DFT results

Mg on Hf's site near the interface of amorphous HfO2 on amorphous InGaZn4O7, 0.7 Å into the amorphous HfO2 from interface 1, at a site bonded to 5 O / HISS (remark: one site in one model; a metastable level in HSE06; involves a charge at which the stack's own anions bond to each other; the same calculation in HSE06 missed its lab check) / transition level above valence band of amorphous InGaZn4O7 (+1/0) 1.68 eV / transition level above valence band of amorphous InGaZn4O7 (0/-1) 2.48 eV
near-interfacial C_i defect in an a-Al2O3/a-InGaZn4O7 stack, 1.8 Å into amorphous InGaZn4O7 from interface 1, bonded to 3 O at charge +4 and to 1 O + 2 Zn at charge 0 / TASK (remark: one site in one model; a metastable level in HSE06; the glass itself may hold the carrier; not converged with the cell's size; its depth differs with its charge; the same calculation in HSE06 missed its lab check) / transition level above valence band of amorphous InGaZn4O7 (+3/+2) 0.27 eV